{"compound": "HF₂⁻-mediated Si–O bond scission in aqueous SiF₃-OTi(OH)₃ (a molecular model of titanium silicate)", "system": "3 further explicit waters, etchant at 1 mol/L, associative path", "method": "ωB97M-V/SMD//B3LYP-D4", "remark": "this method missed its lab check; the change with temperature is unreliable; the metal has fewer neighbors than in many solids, so may react far more easily than its film; the metal may hold too few waters; forms with a further bridge, which can be much lower, were left out", "effective activation Gibbs energy at 80 °C (maximum rise above the lowest preceding minimum, reactants included) [kJ mol⁻¹]": 63.7, "log10 of the pseudo-first-order Eyring rate constant per bond in s⁻¹ at 80 °C and 1 mol/L etchant": 3.5}
{"compound": "N(CH₃)₂-precovered Mo(110) (4.5 N(CH₃)₂ per nm²) with adsorbed CH₃OH", "system": "1.12 nm² cell", "method": "RPBE//rev-vdW-DF2", "remark": "the same calculation in rev-vdW-DF2 missed its lab check on clean surfaces", "binding energy to the surface (negative if bound) [eV]": 0.21}
{"compound": "reaction of HF₂⁻ with the SiGe oxide model cluster Ge(OH)₃-OSiH₃ in water that breaks the Ge–O bond", "system": "6 further explicit waters, etchant at 1 mol/L, associative path", "method": "ωB97M-V/SMD//B3LYP-D4", "remark": "this method missed its lab check; the change with temperature is unreliable", "effective activation Gibbs energy at 80 °C (maximum rise above the lowest preceding minimum, reactants included) [kJ mol⁻¹]": 50.4, "log10 of the pseudo-first-order Eyring rate constant per bond in s⁻¹ at 80 °C and 1 mol/L etchant": 5.4}
{"compound": "diamond-cubic Ge", "space_group": "Fd-3m", "system": "In on Ge's site next to N on Ge's site, in its lowest form at each charge", "method": "r2SCAN", "lowest diagonal component of the elastic dipole tensor in its principal axes, for charge state -1 and a Fermi level at the valence band edge (positive if it swells the crystal) [eV]": -6.3, "intermediate principal value of the elastic dipole tensor (positive = expansive) for charge state -1, Fermi level at the VBM [eV]": -4.2, "maximum eigenvalue of the elastic dipole tensor P_ij for q = -1 and E_F = E_VBM (positive = expansive) [eV]": -4.2}
{"compound": "amorphous InGaZnO4 of low density (5.53 g/cm³)", "system": "O atom (of a hydroxyl; neighbours Ga at 1.91 Å (which has 4 O), In at 2.08 Å (5 O); H at 0.989 Å; 0.99 Å from the defect) at interstitial H (charge +1; as a hydroxyl; nearest metals Ga at 2.4 Å, Ga at 2.5 Å, In at 2.7 Å, Ga at 2.8 Å and In at 3.5 Å)", "method": "r2SCAN with a full core hole", "remark": "such values missed their lab check; a learned potential made the glass", "ΔE_onset (O K-edge XAS, relative to the same atom without the defect) [eV]": 1.44, "change in oxygen K-edge X-ray absorption centroid energy from that of the same atom without the defect [eV]": 0.96}
{"compound": "Sn-doped anatase TiO₂ (I41/amd) with 6.25% of the Ti sites substituted (1.8×10²¹ cm⁻³)", "system": "periodic array of neutral dopants, at the undoped r2SCAN lattice, site symmetry -42m", "method": "r2SCAN", "remark": "not checked against measurements", "interatomic distance from Sn averaged over its first nearest neighbors (1NN) [angstrom]": 2.023, "minimum nearest-neighbour distance of Sn [angstrom]": 2.002, "longest bond length around Sn [angstrom]": 2.064, "distance of Sn from the ideal lattice position [angstrom]": 0.00, "mean undoped-host bond length at the substitution site [angstrom]": 1.951}
{"compound": "oxidation of the Si–Ge bond in SiGe (modeled as a SiH(OH)₂-GeH₃ cluster) by H₂O₂ together with F⁻ in aqueous solution", "system": "3 further explicit waters, etchant at 1 mol/L, its parts already together, multistep oxidation", "method": "ωB97M-V/C-PCM//B3LYP-D4", "remark": "this method missed its lab check; ωB97M-V's barriers for Ge and SiGe are far above those from measured etch rates", "effective activation Gibbs energy at 25 °C (maximum rise above the lowest preceding minimum, reactants included) [kJ mol⁻¹]": 54.4, "lg(k/s⁻¹) per bond from Eyring theory at 25 °C and c(preassociated etchant) = 1 mol/L": 3.3}
{"compound": "rutile TiO₂, clean (110) surface", "system": "ordered monolayer of the alcohol C12H26O (R-OH → RO* + H*, R = dodecyl, H* on a surface anion), 2.61 molecules per nm², 1 per cell", "method": "optB88-vdW on rev-vdW-DF2 geometries", "remark": "not checked against measurements; sensitive to the slab's thickness", "monolayer formation energy per molecule from the uncoated substrate and the vapor (negative values favorable) [eV]": -2.51}
{"compound": "ferroelectric Pca2_1 Hf₀.₅Zr₀.₅O₂(001) film sandwiched between N-terminated TiN(111) electrodes under short-circuit conditions", "system": "8 cation planes thick, ordered alloy, rock-salt TiN strained to fit the film, abrupt single-domain model, polarization counted from cubic fluorite, with 1 O removed for each outermost cation at its top interface, polarized toward the top interface", "method": "LDA on r2SCAN+rVV10 geometries", "remark": "not checked against measurements; an electrode reconstructed; an electrode reconstructed in the reference capacitor", "electron barrier shift ΔΦ_e at the upper interface (nonstoichiometric minus stoichiometric) [eV]": -3.35}
{"compound": "antiferrodistortive strontium titanate", "system": "Zn-for-Ti substitution, charge -1, spin 1/2, about C1 symmetry, nucleus: O with 1 Ti at 1.96 Å, 1 Zn at 2.15 Å and 3 Sr at 2.51 to 3.01 Å, with the most spin", "method": "r2SCAN on HSE06 geometries", "remark": "this charge is never the stable one; some of the distortion may be the host's own; in a test radical the isotropic part was over 25% off the all-electron value", "isotropic ¹⁷O hyperfine constant A_iso [MHz]": -60.1, "¹⁷O dipolar hyperfine coupling T (A∥ = a_iso + 2T) [MHz]": -72.4}
{"compound": "interstitial O near the interface of HfO2 on Si(001)", "system": "0.6 Å into the Si from interface 2, the lower (001) face of Si against HfO2, bonded to 2 Si at charge +2, bonded to 2 Si at charge 0", "method": "r2SCAN", "remark": "one site in one model; the same calculation in HSE06 missed its lab check", "effective electron correlation energy, U_eff, of the defect in charge state +1 [eV]": -1.25}
{"compound": "a-InGaZnO (In:Ga:Zn = 4:2:3)", "system": "In atom (neighbours O at 2.07, 2.09, 2.14, 2.24 and 2.28 Å; nearest metal In at 3.23 Å; 2.23 Å from the defect) at an O vacancy with one H 3.5 Å away (charge 0; as H on metal; the missing O was bonded to 1 In, 1 Ga and 2 Zn; the metals nearest to the vacant site are In at 1.7 Å, In at 2.2 Å, In at 2.3 Å, Zn at 2.9 Å and Ga at 3.4 Å)", "method": "LAK on r2SCAN geometries", "remark": "not checked against measurements; a learned potential made the glass; the isotropic part lacks core polarization; this form is never the stable one in HSE06", "¹¹⁵In hyperfine tensor average (A_xx + A_yy + A_zz)/3 [MHz]": -1.9, "smallest-magnitude principal value of the ¹¹⁵In hyperfine tensor [MHz]": -11.7, "¹¹⁵In A-tensor principal value (middle by absolute value) [MHz]": -13.6, "principal hyperfine parameter A_ii of ¹¹⁵In (largest in magnitude) [MHz]": 19.6}